Formula	Space group	System	Theory	Calculated energy gap [eV]
Fr2NiH4	I4/mmm	at 3 GPa	r2SCAN+rVV10	1.16